Within r2SCAN+D3(BJ), a neutral Se-on-S antisite in In3Se2S (space group C2/m) (36-atom cell, from the pure elements) is found to have a formation energy of 0.21 eV.
Within HSE06, Sn_Ge (q = 0) (site 6 of 6) in Ge3Sn (space group C2/m, monoclinic) (32-atom supercell) is found to have a calculated gap between filled and empty levels of 0.080 eV.
Within HSE03, an atomically thin sheet of MnMoO6Te is found to have an electron affinity of 4.69 eV.
S substituting for Se in NbSeI3 (space group C2/c) (1 in 8) was studied in HISS, where its calculated widest gap near the Fermi level equals 1.925 eV and its calculated gap between filled and empty levels equals 1.925 eV.